Relaxed structures from a DFT study of these cases:
- an O vacancy with 2 N in place of 2 O beside it near the interface of amorphous SiO2 on amorphous InGaZnO4
- an O vacancy near the interface of amorphous SiO2 on amorphous InGaZnO4

They can include metastable forms and reference structures, such as a clean host or a free molecule. Learned potentials proposed many of the starting structures, and made any amorphous part.

A periodic cell (Ga20In20N2O147Si35Zn20, charge +6), relaxed in HSE06:
244
Lattice="11 0 0 0 11 0 0 0 26.3236" pbc="T T T"
Si 9.261 10.116 0.166
O 6.646 1.938 0.299
O 7.598 10.104 0.306
Zn 8.695 2.172 0.447
Zn 0.476 5.798 0.45
O 4.47 10.424 0.402
O 4.55 3.78 0.543
O 1.612 7.446 0.542
O 9.841 0.589 0.565
O 1.784 2.455 0.634
Ga 6.161 0.233 0.711
O 1.732 10.367 0.72
In 5.423 5.845 0.888
O 9.604 5.979 1.089
O 6.863 7.4 1.082
O 9.995 9.067 1.173
In 0.712 0.963 1.626
Zn 2.89 3.721 1.728
Ga 0.883 8.781 1.802
In 8.749 7.561 2.034
O 9.235 3.069 2.094
O 1.069 4.838 2.163
Zn 4.374 9.796 2.422
O 6.066 0.148 2.522
O 4.487 5.734 2.685
O 2.49 8.736 2.813
Ga 10.682 3.816 2.866
O 10.829 7.623 3.147
O 0.487 10.495 3.142
O 6.167 3.19 3.207
O 3.412 0.269 3.272
Zn 7.93 2.607 3.386
O 0.599 2.268 3.469
O 3.37 3.11 3.451
Zn 3.584 7.259 3.49
In 4.936 1.594 3.747
Ga 5.619 4.819 3.804
Zn 0.825 6.077 3.761
O 8.188 8.74 3.764
O 5.046 8.56 3.856
Zn 7.298 10.504 3.889
O 7.181 5.896 3.977
Ga 2.14 10.221 4.049
O 8.54 0.99 4.294
O 10.266 4.738 4.505
Zn 6.644 7.676 4.498
In 10.619 0.753 4.73
Ga 2.259 2.449 4.698
O 2.416 6.378 4.823
In 9.977 8.385 4.901
O 5.923 0.26 5.299
O 1.783 0.796 5.392
O 4.938 5.094 5.518
In 8.41 5.284 5.521
O 2.64 9.249 5.571
Zn 4.85 9.462 5.581
O 4.368 2.395 5.706
O 7.354 3.455 5.774
O 10.855 9.966 5.829
O 1.848 3.723 6.076
Ga 3.145 5.105 6.056
Zn 10.869 3.835 6.236
O 0.248 7.122 6.192
In 7.912 1.444 6.338
O 10.105 2.039 6.321
O 8.668 7.348 6.307
Ga 1.976 7.713 6.331
O 6.124 8.098 6.484
Ga 5.616 3.668 6.623
Ga 4.707 1.008 6.838
O 8.3 10.452 6.943
In 2.015 10.649 7.216
O 3.157 6.57 7.276
O 4.297 10.284 7.289
O 9.461 5.013 7.441
Ga 7.629 8.774 7.395
Zn 5.26 6.69 7.513
Zn 10.093 10.04 7.612
O 6.107 1.898 7.663
O 3.951 4.11 7.727
Ga 10.169 6.844 7.665
O 6.448 4.972 7.913
O 3.061 1.327 8.053
O 1.671 8.735 8.13
Ga 2.507 3.054 8.211
Zn 10.409 1.782 8.262
O 8.504 2.372 8.442
O 9.435 8.359 8.544
O 0.361 0.128 8.588
O 0.67 3.302 8.602
Ga 8.041 4.202 8.593
O 0.452 6.293 9.04
O 6.995 9.293 9.119
O 4.561 7.783 9.175
In 4.903 9.789 9.181
In 2.473 7.145 9.265
Ga 6.903 1.684 9.366
Zn 4.975 4.269 9.457
Ga 10.993 4.634 9.639
Zn 1.103 9.781 10.022
O 5.486 0.581 10.103
O 3.179 3.117 10.065
O 6.639 3.406 10.127
O 9.156 4.625 10.149
O 3.029 10.209 10.271
O 3.873 5.734 10.425
O 6.861 6.615 10.447
In 8.646 8.982 10.389
In 3.388 1.158 10.548
O 8.007 1.043 10.813
Ga 5.167 7.043 10.767
O 1.661 8.002 11.196
O 10.386 10.141 11.185
O 0.839 4.72 11.331
Ga 8.186 5.794 11.274
Zn 2.864 4.423 11.423
O 9.342 7.243 11.637
Zn 6.673 10.908 11.558
In 7.939 2.8 11.856
In 0.33 6.67 12.029
Ga 10.694 0.688 12.064
O 7.409 9.21 12.124
O 4.732 8.108 12.213
O 1.439 1.172 12.251
O 4.148 1.721 12.414
O 9.895 2.291 12.544
O 7.623 4.7 12.629
Zn 0.044 3.8 12.902
In 2.798 8.348 13.02
O 3.91 4.608 13.166
Zn 8.518 8.149 13.245
O 5.83 10.864 13.331
O 2.01 6.413 13.414
O 6.45 2.394 13.511
Ga 5.776 8.992 13.502
Si 5.192 1.328 13.614
O 10.297 5.536 13.614
In 2.515 1.894 13.838
In 5.89 4.373 13.764
O 1.672 3.819 14.076
Si 2.688 5.133 14.149
O 1.393 9.229 14.26
O 10.518 10.967 14.338
O 6.995 7.944 14.449
O 10.157 7.969 14.388
O 4.173 8.991 14.572
O 4.226 1.521 14.885
Si 10.969 9.343 14.879
Si 10.07 6.333 15.001
N 9.834 2.69 15.171
N 9.041 3.416 15.341
O 6.074 5.569 15.29
Si 10.805 1.023 15.546
O 3.254 5.601 15.56
O 8.595 6.303 15.601
Si 7.038 6.777 15.636
O 1.347 1.385 15.804
O 0.112 5.84 16.101
Si 4.117 9.51 16.128
O 5.446 10.388 16.309
O 10.405 9.508 16.392
O 2.765 10.347 16.437
O 9.824 0.952 16.751
O 4.321 3.688 16.883
O 7.845 10.448 16.995
Si 3.542 5.091 17.088
O 6.634 7.371 17.061
Si 2.287 0.67 17.187
O 4.172 8.32 17.183
O 6.107 1.658 17.343
Si 9.399 10.453 17.318
Si 6.387 0.054 17.435
O 2.041 4.974 17.7
Si 0.512 5.521 17.673
O 3.471 1.505 17.804
Si 4.787 2.481 17.855
O 4.512 5.992 18.005
Si 5.272 7.415 17.962
O 1.122 0.459 18.224
O 10.562 4.377 18.319
O 0.344 6.953 18.392
O 9.834 10.408 18.837
O 6.123 10.611 18.94
O 10.19 1.928 19.282
O 5.081 3.055 19.318
Si 10.937 0.516 19.35
O 5.74 8.044 19.371
Si 10.352 3.483 19.689
O 2.408 8 19.679
Si 0.924 7.373 19.846
Si 5.695 9.534 20.065
O 4.151 9.785 20.436
O 9.053 3.969 20.514
O 3.078 4.284 20.463
O 0.668 3.495 20.605
O 0.021 8.48 20.592
O 0.538 0.076 20.747
Si 4.614 3.846 20.65
O 1.025 6.028 20.708
O 5.413 5.236 20.916
Si 3.195 8.609 20.968
Si 1.667 4.623 21.146
O 6.553 9.714 21.398
Si 0.612 9.665 21.547
O 3.961 7.407 21.708
O 4.808 2.896 21.932
O 2.119 9.283 21.957
Si 8.706 3.97 22.101
Si 5.013 6.261 22.11
O 7.391 3.101 22.423
O 8.508 5.483 22.647
O 6.359 6.999 22.567
O 1.815 4.681 22.743
O 8.801 8.117 22.831
O 5.995 0.861 22.914
Si 5.994 2.459 22.937
O 10.02 3.441 22.882
O 10.786 9.841 22.888
Si 6.68 10.411 22.871
Si 7.852 6.859 23.128
O 8.274 10.673 23.072
O 4.335 5.392 23.322
Si 9.331 9.524 23.438
Si 2.873 4.99 23.909
O 6.077 9.518 24.066
O 5.66 2.971 24.447
Si 10.446 3.456 24.437
O 0.577 2.316 24.657
O 2.849 3.628 24.811
O 2.415 6.289 24.783
O 7.696 6.812 24.761
O 9.514 9.489 25.042
O 2.813 0.876 25.148
O 10.806 4.916 25.101
O 2.836 9.072 25.123
O 9.03 3.189 25.229
Si 2.047 2.318 25.333
In 6.417 8.342 25.62
In 8.692 5.26 25.747
Si 2.814 7.552 25.72
Si 5.839 3.259 26.016
Si 2.964 10.465 25.957
O 4.39 7.329 26.175
O 6.809 4.554 26.303

A periodic cell (Ga20In20N2O147Si35Zn20, charge +5, net moment 1 μB), relaxed in HSE06:
244
Lattice="11 0 0 0 11 0 0 0 26.3236" pbc="T T T"
Si 9.236 10.125 0.169
O 6.585 1.911 0.329
O 7.571 10.075 0.275
O 4.447 10.383 0.397
Zn 0.441 5.792 0.479
O 1.58 7.434 0.547
O 9.776 0.599 0.616
Zn 8.616 2.189 0.589
O 1.793 2.428 0.649
O 4.492 3.757 0.573
Ga 6.134 0.192 0.707
O 1.698 10.35 0.713
In 5.369 5.816 0.894
O 9.57 6.005 1.094
O 6.817 7.374 1.094
O 9.958 9.066 1.174
In 0.684 0.944 1.631
Zn 2.797 3.714 1.791
Ga 0.851 8.772 1.825
In 8.708 7.571 2.044
O 9.033 3.227 2.164
O 1.006 4.824 2.182
Zn 4.365 9.743 2.432
O 6.048 0.087 2.517
O 4.426 5.707 2.685
O 2.481 8.712 2.807
Ga 10.592 3.807 2.875
O 10.798 7.618 3.146
O 3.391 0.239 3.232
O 6.085 3.173 3.173
O 0.478 10.437 3.15
O 0.42 2.204 3.334
O 3.292 3.079 3.497
Zn 3.545 7.233 3.498
Zn 7.872 2.701 3.582
In 4.905 1.559 3.687
Ga 5.574 4.802 3.795
Zn 0.765 6.061 3.801
O 8.154 8.745 3.772
O 5.013 8.514 3.879
Zn 7.281 10.524 3.921
O 7.13 5.885 4.012
Ga 2.129 10.209 4.037
O 8.514 0.992 4.35
O 10.242 4.749 4.528
Zn 6.625 7.676 4.536
In 10.629 0.798 4.712
O 2.379 6.382 4.838
In 9.962 8.424 4.889
Ga 2.487 2.458 4.97
O 5.818 0.223 5.272
O 1.775 0.827 5.408
O 4.896 5.04 5.505
O 7.351 3.4 5.65
In 8.338 5.308 5.593
O 2.629 9.28 5.577
Zn 4.798 9.43 5.601
O 4.312 2.361 5.723
O 10.805 10.017 5.824
Ga 3.142 5.18 6.089
O 1.883 3.766 6.226
Zn 10.869 3.891 6.244
O 0.234 7.181 6.165
O 10.162 2.073 6.345
O 8.655 7.383 6.313
In 8.008 1.484 6.398
Ga 1.957 7.759 6.367
O 6.115 8.118 6.521
Ga 5.635 3.689 6.645
Ga 4.768 0.969 6.818
O 8.258 10.493 7.025
In 2.023 10.702 7.247
O 3.16 6.613 7.292
O 4.275 10.293 7.328
O 9.491 5.023 7.412
Ga 7.625 8.789 7.445
O 6.131 1.927 7.614
Zn 5.286 6.713 7.593
Ga 10.159 6.879 7.64
Zn 10.087 10.082 7.621
O 6.617 5.04 7.694
O 4.054 4.137 7.801
O 3.062 1.384 8.095
O 1.669 8.772 8.123
Zn 10.464 1.85 8.304
Ga 2.531 3.124 8.265
O 8.517 2.39 8.435
O 9.423 8.397 8.542
O 0.368 0.162 8.584
Ga 8.054 4.228 8.597
O 0.693 3.347 8.726
O 0.461 6.316 8.938
O 4.529 7.808 9.184
O 6.98 9.253 9.184
In 4.882 9.804 9.225
Ga 6.886 1.7 9.348
In 2.414 7.176 9.302
Zn 4.921 4.277 9.594
Ga 10.989 4.734 9.694
Zn 1.097 9.81 10.047
O 5.457 0.621 10.077
O 3.183 3.189 10.131
O 6.638 3.444 10.051
O 9.138 4.668 10.12
O 3.02 10.237 10.31
O 3.757 5.795 10.426
O 6.663 6.349 10.381
In 8.687 9.064 10.419
In 3.338 1.203 10.569
O 7.956 1.055 10.796
Ga 5.092 7.058 10.786
O 10.393 10.239 11.133
Ga 8.123 5.819 11.232
O 1.601 8.046 11.205
O 0.797 4.935 11.375
Zn 2.764 4.515 11.467
Zn 6.633 10.91 11.546
O 9.246 7.244 11.551
In 7.946 2.825 11.828
Ga 10.737 0.766 12.047
O 1.489 1.305 12.148
O 7.353 9.201 12.123
O 4.72 8.175 12.188
O 9.924 2.39 12.339
In 0.225 6.887 12.273
O 4.187 1.762 12.407
O 7.638 4.717 12.619
Zn 0.091 3.83 12.841
In 2.801 8.462 12.983
O 4.005 4.82 13.135
Zn 8.532 8.199 13.28
O 5.82 10.875 13.335
O 6.483 2.41 13.497
O 2.023 6.538 13.506
Ga 5.797 8.993 13.502
Si 5.221 1.353 13.612
O 10.27 5.499 13.665
O 10.342 8.415 13.693
In 2.54 1.901 13.819
In 5.921 4.392 13.766
O 1.801 3.891 13.95
O 10.59 0.249 14.135
Si 2.76 5.237 14.139
O 1.561 9.621 14.132
O 6.999 7.879 14.43
Si 0.035 9.587 14.533
O 4.221 8.936 14.598
O 4.256 1.563 14.88
N 10.303 2.927 14.953
Si 9.931 5.549 15.214
Si 10.82 1.252 15.421
O 6.264 5.459 15.367
N 9.591 3.671 15.493
O 3.307 5.589 15.594
O 8.704 6.422 15.675
Si 7.098 6.77 15.657
O 1.409 1.418 15.761
O 10.376 9.574 16.032
Si 4.142 9.493 16.137
O 0.174 5.537 16.187
O 5.463 10.385 16.301
O 2.796 10.332 16.446
O 9.842 1.006 16.611
O 4.435 3.678 16.878
O 7.879 10.457 16.883
Si 2.312 0.692 17.12
Si 3.616 5.049 17.103
O 6.659 7.389 17.058
Si 9.459 10.469 17.074
O 4.202 8.323 17.222
Si 6.442 0.026 17.405
O 6.162 1.629 17.366
O 3.509 1.505 17.756
Si 4.837 2.449 17.849
O 2.143 4.859 17.764
Si 0.602 5.357 17.765
O 4.563 5.974 18.016
Si 5.305 7.404 17.97
O 1.158 0.54 18.179
O 10.641 4.242 18.43
O 0.394 6.833 18.373
O 9.935 10.301 18.583
O 6.197 10.538 18.907
Si 10.934 0.421 19.238
O 10.127 1.805 19.311
O 5.093 3.006 19.331
O 5.781 7.992 19.393
O 2.415 7.895 19.69
Si 10.349 3.335 19.768
Si 0.936 7.258 19.84
Si 5.716 9.498 20.043
O 4.155 9.732 20.378
O 3.052 4.164 20.484
O 9.049 3.862 20.569
O 0.015 8.342 20.596
O 0.5 10.936 20.635
O 0.648 3.333 20.714
Si 4.601 3.78 20.661
O 1.007 5.885 20.664
O 5.371 5.187 20.925
Si 3.203 8.566 20.946
Si 1.647 4.502 21.173
O 6.536 9.7 21.397
Si 0.593 9.575 21.498
O 3.975 7.392 21.725
O 2.113 9.247 21.914
O 4.797 2.842 21.951
Si 5.004 6.224 22.118
Si 8.691 3.922 22.151
O 7.36 3.085 22.49
O 8.52 5.455 22.648
O 6.364 6.943 22.566
O 1.799 4.653 22.76
O 10.774 9.795 22.838
O 8.791 8.088 22.874
Si 6.671 10.374 22.876
O 5.985 0.823 22.953
Si 5.967 2.42 22.978
O 9.981 3.386 22.96
Si 7.85 6.818 23.148
O 8.265 10.643 23.064
O 4.318 5.369 23.338
Si 9.333 9.508 23.44
Si 2.855 4.968 23.923
O 6.071 9.459 24.053
O 5.598 2.925 24.479
Si 10.414 3.41 24.512
O 0.561 2.281 24.702
O 2.834 3.604 24.817
O 2.386 6.269 24.786
O 7.675 6.766 24.778
O 9.552 9.539 25.038
O 10.777 4.88 25.147
O 2.804 9.051 25.12
O 2.805 0.854 25.151
O 9.012 3.143 25.325
Si 2.042 2.296 25.356
In 6.387 8.302 25.624
Si 2.778 7.533 25.724
In 8.651 5.216 25.799
Si 5.777 3.228 26.047
Si 2.937 10.441 25.962
O 4.356 7.307 26.174
O 6.75 4.528 26.303

A periodic cell (Ga20In20N2O147Si35Zn20, charge +5, net moment 1 μB), relaxed in HSE06:
244
Lattice="11 0 0 0 11 0 0 0 26.3236" pbc="T T T"
Si 9.252 10.141 0.18
O 6.613 1.935 0.308
O 7.587 10.108 0.297
O 4.455 10.411 0.389
O 4.518 3.781 0.537
Zn 0.443 5.785 0.485
O 9.819 0.608 0.614
Zn 8.657 2.202 0.562
O 1.783 2.457 0.643
O 1.577 7.443 0.551
Ga 6.143 0.227 0.714
O 1.713 10.369 0.719
In 5.395 5.841 0.88
O 9.566 5.989 1.086
O 6.829 7.403 1.091
O 9.969 9.072 1.181
In 0.72 0.966 1.652
Zn 2.858 3.732 1.757
Ga 0.849 8.781 1.821
In 8.726 7.566 2.04
O 9.152 3.086 2.208
O 1.018 4.82 2.188
Zn 4.352 9.77 2.42
O 6.037 0.094 2.519
O 4.442 5.706 2.667
O 2.467 8.72 2.81
Ga 10.643 3.793 2.932
O 6.11 3.153 3.143
O 0.477 10.47 3.141
O 3.371 0.259 3.237
O 10.792 7.617 3.158
O 0.583 2.243 3.486
O 3.337 3.104 3.472
Zn 3.537 7.229 3.474
Zn 7.889 2.675 3.588
In 4.912 1.558 3.727
Ga 5.568 4.768 3.778
Zn 0.75 6.056 3.802
O 5.005 8.515 3.842
O 8.151 8.704 3.783
Zn 7.273 10.485 3.904
O 7.129 5.841 4.03
Ga 2.128 10.2 4.056
O 8.525 0.939 4.33
Zn 6.596 7.634 4.482
O 10.228 4.736 4.55
In 10.61 0.728 4.732
Ga 2.296 2.413 4.765
O 2.378 6.356 4.814
In 9.938 8.349 4.928
O 5.85 0.194 5.279
O 1.779 0.756 5.404
O 4.891 5.013 5.494
O 7.345 3.329 5.628
O 2.633 9.22 5.572
Zn 4.814 9.405 5.585
O 4.317 2.337 5.699
In 8.278 5.268 5.663
O 10.833 9.937 5.825
Ga 3.119 5.095 6.026
O 1.861 3.696 6.145
O 0.233 7.1 6.203
O 10.135 2.012 6.336
Zn 10.846 3.839 6.255
In 7.96 1.401 6.379
O 8.649 7.341 6.368
Ga 1.962 7.692 6.352
O 6.092 8.054 6.477
Ga 5.612 3.614 6.606
Ga 4.706 0.949 6.823
O 8.282 10.406 6.977
In 2.022 10.62 7.241
O 3.148 6.515 7.269
O 4.287 10.235 7.308
O 9.495 4.975 7.446
Ga 7.601 8.724 7.4
Zn 5.268 6.626 7.529
O 6.116 1.863 7.614
O 6.646 4.994 7.627
Zn 10.092 9.995 7.617
Ga 10.188 6.805 7.702
O 4.049 4.062 7.793
O 3.067 1.306 8.049
O 1.685 8.684 8.121
Ga 2.53 3.035 8.216
Zn 10.434 1.757 8.283
O 8.506 2.336 8.422
O 0.365 0.083 8.589
O 0.691 3.259 8.647
Ga 8.034 4.17 8.617
O 9.495 8.334 8.585
O 0.467 6.224 9.053
O 6.993 9.202 9.133
O 4.555 7.715 9.176
In 4.891 9.729 9.198
Ga 6.87 1.656 9.339
In 2.46 7.085 9.275
Zn 4.879 4.157 9.591
Ga 0.005 4.575 9.704
O 6.637 3.42 10.016
Zn 1.094 9.723 10.032
O 5.452 0.552 10.073
O 3.154 3.079 10.112
O 9.151 4.597 10.142
O 3.022 10.164 10.263
O 6.767 6.42 10.428
In 8.687 9.002 10.394
O 3.793 5.696 10.451
In 3.345 1.109 10.615
O 7.955 1.009 10.761
Ga 5.123 6.978 10.792
O 1.64 7.985 11.185
O 10.416 10.108 11.199
Ga 8.183 5.776 11.268
O 0.806 4.689 11.397
Zn 2.809 4.383 11.502
Zn 6.645 10.872 11.533
O 9.322 7.224 11.612
In 8.03 2.757 11.816
Ga 10.788 0.636 12.103
In 0.331 6.653 12.05
O 7.412 9.183 12.1
O 4.725 8.121 12.186
O 1.558 1.06 12.273
O 10.005 2.277 12.281
O 4.2 1.741 12.414
O 7.697 4.637 12.611
In 2.792 8.372 13.005
Zn 0.009 3.793 13.083
O 4.08 4.7 13.154
Zn 8.535 8.154 13.243
O 5.824 10.832 13.307
O 2.089 6.417 13.384
O 6.533 2.342 13.476
Ga 5.771 8.966 13.502
Si 5.248 1.319 13.601
O 10.32 5.607 13.629
In 6.021 4.318 13.818
In 2.566 1.864 13.883
O 1.849 3.837 13.977
Si 2.827 5.167 14.117
O 1.403 9.279 14.222
O 10.541 0.032 14.284
O 6.991 7.909 14.425
O 10.177 8.025 14.357
O 4.179 8.973 14.578
Si 10.975 9.428 14.84
O 4.312 1.532 14.887
N 10.215 2.843 14.861
Si 10.097 6.393 15.02
O 6.157 5.527 15.339
Si 10.774 1.222 15.443
N 9.259 3.316 15.354
O 3.31 5.639 15.559
O 8.638 6.387 15.649
Si 7.066 6.783 15.653
O 1.378 1.381 15.778
O 0.157 5.905 16.102
Si 4.118 9.507 16.132
O 10.401 9.543 16.349
O 5.45 10.378 16.315
O 2.768 10.345 16.427
O 9.849 1.011 16.684
O 4.323 3.696 16.878
O 7.859 10.5 16.945
Si 2.262 0.682 17.142
Si 3.561 5.106 17.082
O 6.626 7.408 17.055
O 4.161 8.324 17.198
Si 9.423 10.534 17.245
Si 6.404 0.064 17.42
O 6.093 1.66 17.358
O 2.058 4.999 17.691
Si 0.533 5.558 17.668
O 3.455 1.509 17.771
Si 4.768 2.478 17.846
O 4.532 5.993 18.015
Si 5.273 7.426 17.965
O 1.131 0.479 18.22
O 10.574 4.439 18.343
O 0.377 6.99 18.392
O 9.822 10.46 18.781
O 6.167 10.597 18.929
Si 10.924 0.55 19.312
O 10.192 1.972 19.259
O 5.045 3.058 19.318
O 5.74 8.042 19.381
Si 10.343 3.519 19.685
O 2.428 8.024 19.692
Si 0.941 7.404 19.846
Si 5.719 9.54 20.057
O 4.179 9.809 20.443
O 9.043 3.985 20.531
O 3.055 4.296 20.471
O 0.639 3.528 20.631
Si 4.59 3.855 20.647
O 0.03 8.512 20.582
O 0.496 0.114 20.729
O 1.03 6.066 20.723
O 5.384 5.25 20.921
Si 3.206 8.648 20.977
Si 1.649 4.65 21.154
O 6.573 9.712 21.398
Si 0.605 9.71 21.528
O 3.957 7.444 21.739
O 4.787 2.907 21.933
O 2.121 9.348 21.938
Si 8.694 3.978 22.116
Si 4.998 6.278 22.117
O 7.364 3.127 22.432
O 6.357 6.998 22.569
O 8.512 5.493 22.672
O 1.798 4.701 22.751
O 5.99 0.866 22.894
Si 5.973 2.464 22.935
O 9.979 3.424 22.924
O 8.799 8.131 22.863
O 10.783 9.859 22.877
Si 6.679 10.416 22.868
Si 7.846 6.87 23.144
O 8.27 10.686 23.085
O 4.319 5.408 23.332
Si 9.337 9.546 23.449
Si 2.857 4.995 23.916
O 6.07 9.524 24.062
O 5.633 2.955 24.45
Si 10.416 3.437 24.476
O 0.56 2.307 24.678
O 2.832 3.624 24.803
O 2.394 6.284 24.799
O 7.675 6.822 24.775
O 2.8 0.875 25.15
O 10.781 4.905 25.122
O 2.804 9.067 25.125
O 9.541 9.539 25.05
Si 2.036 2.318 25.343
O 9.019 3.167 25.299
In 6.391 8.353 25.629
In 8.665 5.255 25.75
Si 2.781 7.551 25.733
Si 5.809 3.251 26.019
Si 2.943 10.462 25.958
O 4.36 7.336 26.185
O 6.778 4.552 26.29

A periodic cell (Ga20In20N2O147Si35Zn20, charge +4), relaxed in HSE06:
244
Lattice="11 0 0 0 11 0 0 0 26.3236" pbc="T T T"
O 6.838 4.547 0.011
Si 9.22 10.12 0.12
O 7.532 10 0.261
O 6.619 1.918 0.352
O 4.498 10.367 0.394
O 9.688 0.576 0.469
O 4.578 3.814 0.534
Zn 0.439 5.823 0.532
O 1.55 7.488 0.53
Zn 8.761 2.183 0.578
Ga 6.181 0.199 0.728
O 1.989 2.557 0.705
O 1.811 10.424 0.778
In 5.406 5.827 0.892
O 9.562 6.008 1.097
O 6.796 7.384 1.121
O 9.953 9.079 1.167
Zn 2.959 3.962 1.842
Ga 0.817 8.89 1.784
In 8.712 7.592 2.031
In 1.668 1.097 2.12
O 9.107 3.139 2.241
O 1.016 4.842 2.247
Zn 4.376 9.611 2.406
O 6.002 0.016 2.538
O 4.306 5.542 2.648
O 2.405 8.606 2.839
Ga 10.641 3.768 2.942
O 0.554 10.496 3.143
O 3.31 0.094 3.186
O 6.016 3.069 3.194
O 10.719 7.636 3.178
O 3.132 2.7 3.313
Zn 7.829 2.622 3.538
Zn 3.473 7.12 3.527
O 0.56 2.274 3.624
In 4.861 1.431 3.75
Ga 5.534 4.713 3.793
Zn 0.68 6.09 3.85
O 8.069 8.684 3.8
O 4.938 8.401 3.899
O 7.039 5.81 4.017
Zn 7.213 10.447 3.965
Ga 2.093 10.022 4.126
O 8.448 0.922 4.36
O 10.192 4.728 4.56
Zn 6.568 7.601 4.581
In 10.569 0.714 4.681
Ga 2.331 2.382 4.938
O 2.323 6.293 4.886
In 9.861 8.352 4.93
O 5.685 0.081 5.292
O 1.792 0.672 5.416
O 4.789 4.891 5.468
In 8.275 5.223 5.581
O 2.633 9.14 5.642
O 4.203 2.253 5.701
O 7.272 3.324 5.658
Zn 4.746 9.295 5.7
O 10.762 9.946 5.807
O 1.809 3.678 6.216
Ga 3.083 5.087 6.156
O 0.167 7.134 6.185
O 10.114 1.973 6.348
Zn 10.793 3.811 6.265
O 8.573 7.296 6.317
In 7.962 1.427 6.411
Ga 1.899 7.651 6.438
O 6.046 8.003 6.591
Ga 5.546 3.598 6.653
Ga 4.63 0.874 6.871
O 8.185 10.408 7.001
O 3.107 6.519 7.348
In 1.962 10.603 7.262
O 9.403 4.939 7.388
Ga 7.557 8.718 7.496
O 4.233 10.177 7.452
O 6.037 1.836 7.589
Ga 10.072 6.797 7.645
Zn 10.016 10.014 7.604
O 6.516 4.973 7.69
O 3.965 4.035 7.818
Zn 5.258 6.638 7.783
O 2.986 1.283 8.097
O 1.639 8.699 8.164
Zn 10.375 1.774 8.33
Ga 2.434 3.018 8.284
O 8.423 2.317 8.418
O 9.354 8.34 8.54
O 0.304 0.084 8.569
Ga 7.936 4.147 8.585
O 0.594 3.281 8.722
O 0.393 6.206 8.882
O 6.926 9.151 9.23
Ga 6.754 1.588 9.326
In 2.328 7.041 9.346
O 4.446 7.608 9.363
In 4.807 9.6 9.371
Zn 4.776 4.173 9.686
Ga 10.851 4.67 9.69
O 6.519 3.328 10.028
O 9 4.674 10.042
Zn 0.995 9.726 10.027
O 5.326 0.496 10.071
O 3.059 3.067 10.126
O 3.529 5.615 10.536
In 8.658 9.065 10.468
O 6.457 6.126 10.554
O 2.926 10.116 10.619
O 7.838 0.943 10.723
In 3.276 1.114 10.668
Ga 4.89 6.783 11.097
O 1.456 8.014 11.087
O 10.365 10.261 11.117
Ga 8.068 5.806 11.242
O 0.558 4.902 11.39
Zn 2.44 4.303 11.481
O 9.192 7.23 11.541
Zn 6.544 10.843 11.562
In 7.862 2.742 11.751
Ga 10.754 0.787 12.037
O 9.868 2.372 12.047
O 4.719 8.329 12.081
O 1.501 1.387 12.17
O 7.355 9.197 12.188
In 0.234 6.914 12.333
O 4.223 1.808 12.395
O 7.832 4.628 12.633
In 2.771 8.78 12.7
Zn 10.767 3.878 12.877
O 4.571 5.531 13.108
Zn 8.538 8.153 13.328
O 2.213 6.767 13.352
O 5.795 10.891 13.352
O 6.504 2.43 13.49
O 2.381 4.138 13.488
Ga 5.784 8.966 13.52
Si 5.234 1.386 13.618
O 10.347 8.543 13.608
O 10.307 5.657 13.707
In 2.573 2.053 13.822
In 6.157 4.454 13.857
Si 3.139 5.569 13.927
O 1.555 9.78 14.001
O 10.571 0.367 14.062
O 6.971 7.773 14.406
Si 0.037 9.719 14.449
O 4.198 8.991 14.554
N 10.447 3.097 14.746
O 4.272 1.63 14.876
Si 10.806 1.456 15.312
Si 9.976 5.55 15.269
N 9.751 3.76 15.535
O 3.416 5.688 15.502
O 6.52 5.353 15.559
O 1.427 1.525 15.689
O 8.821 6.555 15.73
Si 7.2 6.775 15.723
O 10.399 9.68 15.954
Si 4.138 9.555 16.085
O 0.271 5.643 16.185
O 5.471 10.434 16.265
O 2.797 10.411 16.387
O 9.874 1.127 16.526
O 4.481 3.746 16.81
O 7.905 10.56 16.811
Si 2.313 0.782 17.043
Si 3.682 5.133 17.01
O 6.688 7.499 17.048
Si 9.492 10.597 16.982
O 4.205 8.401 17.193
O 6.17 1.684 17.326
Si 6.462 0.085 17.353
O 3.512 1.59 17.692
O 2.23 4.936 17.706
Si 0.688 5.431 17.74
Si 4.849 2.517 17.79
Si 5.319 7.49 17.934
O 4.619 6.043 17.954
O 1.181 0.63 18.13
O 0.479 6.895 18.382
O 10.739 4.332 18.452
O 9.949 10.404 18.499
O 6.232 10.588 18.861
Si 10.954 0.496 19.181
O 10.161 1.887 19.293
O 5.105 3.066 19.282
O 5.769 8.06 19.375
O 2.471 7.969 19.704
Si 10.408 3.41 19.759
Si 1 7.31 19.848
Si 5.743 9.57 20.012
O 4.193 9.825 20.39
O 3.086 4.172 20.503
Si 4.644 3.822 20.63
O 9.124 3.943 20.592
O 0.057 8.383 20.596
O 0.495 10.98 20.584
O 0.688 3.379 20.731
O 1.086 5.944 20.684
O 5.373 5.255 20.879
Si 3.242 8.657 20.957
Si 1.69 4.543 21.185
O 6.579 9.758 21.361
Si 0.607 9.641 21.476
O 4.012 7.482 21.746
O 4.907 2.893 21.918
O 2.135 9.345 21.904
Si 5.026 6.282 22.085
Si 8.776 3.929 22.176
O 7.468 3.041 22.473
O 6.413 6.96 22.508
O 8.542 5.432 22.75
O 1.836 4.692 22.774
O 8.837 8.071 22.817
O 10.776 9.843 22.818
Si 6.677 10.383 22.866
O 6.007 0.84 22.968
Si 6.048 2.439 22.962
O 10.074 3.41 22.983
Si 7.871 6.835 23.142
O 8.268 10.626 23.097
O 4.358 5.422 23.313
Si 9.349 9.488 23.426
Si 2.908 5.002 23.921
O 6.042 9.437 24
O 5.71 2.975 24.464
Si 10.487 3.456 24.543
O 0.637 2.348 24.786
O 2.92 3.633 24.8
O 2.439 6.293 24.798
O 7.664 6.822 24.772
O 9.521 9.411 25.026
O 2.808 9.08 25.124
O 2.873 0.897 25.189
O 10.837 4.939 25.161
O 9.068 3.207 25.331
Si 2.127 2.352 25.407
In 6.377 8.343 25.628
In 8.694 5.271 25.746
Si 2.776 7.564 25.741
Si 5.872 3.25 26.04
Si 2.988 10.464 25.962
O 4.341 7.349 26.249
